First-principles data

crystal  case  functional  remark  result
gaseous ZrCl4(PMe3)  name: tetrachloro(trimethylphosphine)zirconium  ωB97M-V//ωB97X-D3(BJ)  -  energy change on structural relaxation of the cation after vertical ionization -0.97 eV; anion relaxation energy (E$_{relaxed}$ − E$_{neutral}$ geometry) -0.45 eV
amorphous Ga$_2$O$_3$  H atom (neighbours Ga at 1.65 Å (which has 4 O), Ga at 1.73 Å (4 O); nearest O at 2.40 and 2.47 Å) at an O vacancy holding one H (charge +1; as H on metal; the missing O was bonded to 3 Ga; nearest metals Ga at 1.7 Å, Ga at 1.8 Å, Ga at 2.4 Å, Ga at 3.0 Å and Ga at 3.1 Å)  LAK on r2SCAN geometries  such values missed their lab check, which had only other elements; a learned potential made the glass; includes a lasting rearrangement of the glass  ²H quadrupolar coupling constant (C_Q) 0.073 MHz; electric field gradient asymmetry parameter 0.55
appearance of F⁺ from gaseous TeHF under electron impact (co-products: TeH + 2 e⁻)  -  B2GP-PLYP-D3(BJ)//ωB97X-D3(BJ)  not checked against measurements  0 K thermochemical limit for the reaction 20.68 eV
the gas-phase dissociation ZrCl3(OiPr)⁻ → ZrCl3 + OiPr⁻  -  ωB97M-V//ωB97X-D3(BJ)  not checked against measurements  D(0 K) 4.36 eV
V_O defect in a stack of a-Ta$_2$O$_5$ sandwiched between TiN(001) electrodes, with added O at an areal density of 5.2 nm⁻²  1.9 angstrom from the electrode's outer atomic plane at interface no. 2, bonding partners 1 Ta and 1 Ti, 8.6×10¹³ per square centimetre  r²SCAN  one site in one model; only metastable here; not checked against measurements  E$_f$(E$_F$,electrode) relative to molecular O$_2$ 3.18 eV; gettering energy of this site's O into the electrode on an inner N site, the N moving towards the interface or into it (negative if exothermic) 3.35 eV; O scavenging energy with this site's O substituting at an already empty N site in the electrode (negative = energy gain) -1.54 eV; energy cost of taking O from this site to the nearer interface (negative = energy gain) 0.27 eV
gaseous NiCl2(SMe2)  name: dichloro(dimethyl sulfide)nickel  ωB97M-V//ωB97X-D3(BJ)  -  anion relaxation energy (E$_{relaxed}$ − E$_{neutral}$ geometry) -0.10 eV
amorphous Al2O3 with 7.2 OH per nm²  C atom (in C3H7Cl2Si; bonded to 2 H, C and Si) of reacted Si(nPr)Cl3 (split into C3H7Cl2Si (on O) and Cl (with no bond to the surface)), coverage 0.90 per nm²  HSE06 ΔSCF on r2SCAN+rVV10 geometries  its lab check passed, but had no case like this; one small patch, and a learned potential made the glass; the surface is metastable, as it has a lower form; other products may be lower  C 1s XPS peak position on a binding-energy scale zeroed at the adsorbate-free surface's vacuum level and calibrated with one measured line 289.69 eV
amorphous ternary oxide containing indium and gallium in a mole ratio of 1 to 5  H atom (neighbours Ga at 1.66 Å (which has 3 O), Ga at 1.71 Å (4 O); nearest O at 2.46 and 2.63 Å) at an O vacancy holding one H (charge 0; as H on metal; the missing O was bonded to 3 Ga; nearest metals Ga at 1.8 Å, Ga at 1.9 Å, Ga at 2.2 Å, Ga at 3.3 Å and In at 3.9 Å)  LAK on r2SCAN geometries  not checked against measurements; a learned potential made the glass; the structure isn't a minimum in HSE06; this form is never the stable one in HSE06  ¹H a$_{iso}$ 11.8 MHz; ¹H hyperfine interaction along the principal axis of weakest coupling 9.7 MHz; middle eigenvalue of the ¹H hyperfine matrix (ordered by magnitude) 10.2 MHz; A$_{max}$(¹H) (hyperfine principal value of largest magnitude) 15.7 MHz
Al(CH$_3$)Cl$_2$ adsorbate on W(110)  -  detailed balance with unit sticking on optB88-vdW//rev-vdW-DF2  the same calculation in rev-vdW-DF2 missed its lab check on binding energies; some starts fell apart, so it may be short-lived  log10(k$_{des}$/s⁻¹) at 200 °C -7.3; log10(k$_{des}$/s⁻¹) at 300 °C -3.1; log10(k$_{des}$/s⁻¹) at 400 °C -0.2
an adatom of O on free-standing monolayer antimonene (buckled honeycomb)  -  HSE  depends on the cell's size; not checked against measurements  binding energy of the free neutral atom to the sheet (positive if bound) 3.91 eV
substitutional Ag on the Sn site in freestanding SnO monolayer  -  rev-vdW-DF2  such values missed their lab check  (−/2−) charge transition level above the VBM 3.50 eV; (−/2−) charge transition level below the CBM -0.46 eV; (-1/-2) charge transition level relative to the vacuum level -2.08 eV
aluminum interstitial in amorphous AlN  charge: 0, configurational average over supercells  HSE06 on r2SCAN geometries  not checked against measurements; a learned potential made the glass; charge or spin leaves the guest in some cells; an electronic state is unsure; a lower path may be missing  migration barrier over 10 Å from the lowest-energy site 3.56 eV